Simulation summary

PBE run on intermetallic IrRh₂Sn in I4/mmm, Ag(Ir), 1 in every 8 substituted (remark: doubtful: it includes the strain energy of another functional's geometry) finished: substitution energy = -0.50 eV